formula  symmetry  system  functional  result
Zr<sub>2</sub>CAl MAX phase  P6<sub>3</sub>/mmc, hexagonal  on the lattice of Zr2CSn  SCAN  density of states within about 0.2 eV of the Fermi energy 0.305 states/eV per atom
MoReSe<sub>3</sub>S  -  sheet, -1.2% uniaxial strain along a shortest lattice vector  PBEsol  density of states within about 0.2 eV of the Fermi energy 0.418 states/eV per atom; strain-induced change in total energy 1.403 meV atom⁻¹; 2D uniaxial stress σ (positive in tension) -1.377 N/m